{"formula": "Ir_Mo defect 5.0 Å beneath the Si-terminated surface of tetragonal MoSi2(112)", "xc": "BEEF-vdW on rescaled rev-vdW-DF2 geometries", "remark": "the same calculation in rev-vdW-DF2 missed its lab check on pure metals", "energy to replace one molybdenum atom with iridium using the elemental solids as reservoirs [eV]": 0.46}
{"formula": "As in place of one Si atom in the top plane of the Si/Ti-terminated C54-TiSi2(131) surface", "case": "shortest axis a, longest axis c", "xc": "rev-vdW-DF2", "remark": "this method missed its lab check on pure metals", "energy change on replacing one silicon atom with arsenic drawn from gaseous AsH3 less 3/2 H2, the removed atom going to solid silicon [eV]": -1.61, "energy of segregation from the corresponding site 4.6 Å deep to this site (negative if favorable) [eV]": -0.74}
{"formula": "Ir in place of one Si atom 0.3 Å below the Ni/Si-terminated NiSi(111) surface", "case": "axes b < a < c, Ir relaxes off the site", "xc": "BEEF-vdW on rescaled rev-vdW-DF2 geometries", "remark": "the same calculation in rev-vdW-DF2 missed its lab check on pure metals", "energy to replace one silicon atom with iridium using the elemental solids as reservoirs [eV]": 1.02, "energy of segregation from the corresponding site 4.9 Å deep to this site (negative if favorable) [eV]": -0.82}